First-principles data

- In<sub>2</sub>Rb<sub>3</sub>CsI<sub>6</sub> (C2/m): r2SCAN+rVV10 mean atomic volume 47.5 Å³ per atom